Calculated properties

DFT (r2SCAN) predicts that InO8P2Sc (#119) has an electron mass (in the ab plane) of 0.49 m_e and an electron mass (along c) of 0.77 m_e.
r²SCAN+rVV10 gives C17H16OS (#2) an electron mass (at 6° from a) of 2.5 m_e, an electron mass (at 12° from [011]) of 16 m_e and an electron mass (at 14° from [01−1]) of 39 m_e.
DFT (r2SCAN) gives Cl3Er5O10Se2 (#12) an electron mass (along b) of 0.85 m_e, an electron mass (at 2° from c) of 1.8 m_e and an electron mass (at 2° from the normal to the bc plane) of 22 m_e.
r²SCAN+rVV10 gives P2RbS6Sb (#4) an electron mass (along b) of 1.2 m_e, an electron mass (at 18° from the normal to the bc plane) of 3.5 m_e and an electron mass (at 18° from c) of 11 m_e.
r²SCAN+U predicts that Ac2CaCoO6 (#14) has an electron mass (along b) of 5.6 m_e and an electron mass (at 8° from c) of 31 m_e.
r²SCAN+rVV10 gives Cl4HPu (#2) an electron mass (at 17° from b) of 15 m_e.
DFT (r2SCAN) gives FrNa2F3 (I4/mmm) an electron mass (in the ab plane) of 0.45 m_e and an electron mass (along c) of 0.40 m_e.
r²SCAN+rVV10 gives Br6InNa3Rb2 (#12) an electron mass (along c) of 0.56 m_e and an electron mass (along b) of 0.91 m_e.
r²SCAN+U+rVV10 gives Br6Li2NaTi (#1) an electron mass (at 4° from [110]) of 5.2 m_e, an electron mass (at 9° from [1−10]) of 9.2 m_e and an electron mass (at 10° from the normal to the ab plane) of 29 m_e.
r²SCAN+rVV10 gives C34H35N3O2 (#1) an electron mass (at 5° from the normal to the bc plane) of 5.6 m_e and an electron mass (at 5° from the normal to the ac plane) of 22 m_e.
DFT (r2SCAN) predicts that IInLi2O6 (#146) has an electron mass (in the ab plane) of 0.56 m_e and an electron mass (along c) of 0.42 m_e.
r²SCAN+U gives MoO6ScZr (#102) an electron mass (in the ab plane) of 6.5 m_e and an electron mass (along c) of 2.8 m_e.
r²SCAN+rVV10 predicts that AcLiPbS3 (#11) has an electron mass (along b) of 0.49 m_e, an electron mass (at 18° from a) of 0.97 m_e and an electron mass (at 18° from the normal to the ab plane) of 3.8 m_e.
DFT (r2SCAN) gives CsAcGeO4 (P21/m) an electron mass (at 8° from the normal to the ab plane) of 0.43 m_e and an electron mass (across that direction) of 0.41 m_e.
DFT (r2SCAN) predicts that MgP4 (P41212) has an electron mass (in the ab plane) of 1.3 m_e and an electron mass (along c) of 1.0 m_e.
DFT (r2SCAN) gives CoCu4Ge2S7 (#5) an electron mass (along b) of 1.5 m_e, an electron mass (at 9° from [101]) of 2.0 m_e and an electron mass (at 10° from [10−1]) of 4.0 m_e.
r²SCAN+U predicts that RbCo(SO4)2 (C2/m) has an electron mass (along a) of 3.1 m_e and an electron mass (along b) of 6.1 m_e.
DFT (r2SCAN) predicts that paraelectric lead bismuth niobate has an electron mass (in the ab plane) of 0.32 m_e.
DFT (r2SCAN) gives green phase BaCuO5Tm2 an electron mass (along b) of 6.2 m_e and an electron mass (along a) of 15 m_e.
r²SCAN+rVV10 gives K2TcI2Cl4 (C2/m) an electron mass (at 26° from [101]) of 4.3 m_e, an electron mass (along b) of 7.4 m_e and an electron mass (at 6° from [10−1]) of 9.3 m_e.
r²SCAN+rVV10 predicts that C25H28O4 (#1) has an electron mass (at 2° from a) of 4.3 m_e and an electron mass (at 10° from [01−1]) of 46 m_e.
r²SCAN+U+rVV10 gives Cl6CsK2V (#146) an electron mass (in the ab plane) of 22 m_e and an electron mass (along c) of 32 m_e.
r²SCAN+rVV10 gives H3NRb2Sn2 (#14) an electron mass (along b) of 0.34 m_e, an electron mass (along c) of 0.38 m_e and an electron mass (normal to the bc plane) of 0.53 m_e.
DFT (r2SCAN) gives F5NaPt (#15) an electron mass (along c) of 0.53 m_e.
DFT (r2SCAN) gives Ho3NbO7 (#2) an electron mass (at 7° from c) of 1.1 m_e and an electron mass (at 10° from the normal to the ac plane) of 2.6 m_e.
r²SCAN+rVV10 predicts that CdCl6KPd (#5) has an electron mass (at 18° from [101]) of 13 m_e, an electron mass (along b) of 14 m_e and an electron mass (at 18° from [10−1]) of 39 m_e.
DFT (r2SCAN) gives CaK2O4Zn2 (#12) an electron mass (along b) of 0.36 m_e, an electron mass (at 7° from a) of 0.37 m_e and an electron mass (at 7° from the normal to the ab plane) of 0.47 m_e.
r²SCAN+rVV10 predicts that BeTe2Zn (#8) has an electron mass (at 2° from c) of 0.22 m_e, an electron mass (along b) of 0.51 m_e and an electron mass (at 2° from the normal to the bc plane) of 1.4 m_e.
r²SCAN+rVV10 predicts that Rb6S4Zn (#186) has an electron mass (in the ab plane) of 0.41 m_e and an electron mass (along c) of 0.49 m_e.
DFT (r2SCAN) gives B3F3Li2O4 (#19) an electron mass (along a) of 0.61 m_e, an electron mass (along b) of 0.80 m_e and an electron mass (along c) of 0.82 m_e.
DFT (r2SCAN) predicts that Sr6Nb2O11 (P1) has an electron mass (at 32° from c) of 1.7 m_e, an electron mass (at 28° from b) of 2.1 m_e and an electron mass (at 25° from the normal to the bc plane) of 2.5 m_e.
r²SCAN+rVV10 predicts that La3Rb4ScSe8 (#166) has an electron mass (in the ab plane) of 0.65 m_e and an electron mass (along c) of 1.2 m_e.